DFT results

SiH3 adsorbed on the Ru(0001) surface precovered with 7.9 × 10^14 O atoms/cm², slab cell with a surface area of 1.02 nm²
functional: rev-vdW-DF2
net QTAIM charge on the adsorbate: 0.34 e
adsorbate-induced work function change: -0.37 eV
highest harmonic vibrational frequency of the adsorbate: 2174 cm^-1

sublimation 1/2 Ga2(C7H17N2)2H4(s) → GaC7H19N2(g) (C7H17N2 has SMILES CN(C)CC(C)(C)C[NH-]), molecular crystal, space group P21/c, Z = 2 in the primitive cell
functional: r2SCAN+rVV10//rev-vdW-DF2
remark: the same calculation in rev-vdW-DF2 missed its lab check on differences between like compounds
ΔE_sub (static, no vibrations): 123.1 kJ/mol
subl. enthalpy (298 K, ΔE_static − 2RT approximation): 118.1 kJ/mol